Computed values

When diffusion of O interstitials along the Σ3 (112) symmetric tilt boundary with [1-10] tilt axis in CsCl-type IrAl is calculated with DFT-PBEsol (remark: not checked against measurements), the migration barrier in the easiest direction minus the bulk's, plus the segregation energy is -0.55 eV.
We ran DFT-r2SCAN on diffusion of the Si self-interstitial along the coincidence interface of tetragonal MoSi2(110) with Si-terminated 3C-SiC(111) (matched at 4:9 surface cells, rotated by 0.1°, SiC strained by -2% and -2.3%) (remark: this method missed its lab check; an idealized interface) and found that its migration barrier in the easiest direction minus the bulk's, plus the segregation energy is -2.20 eV.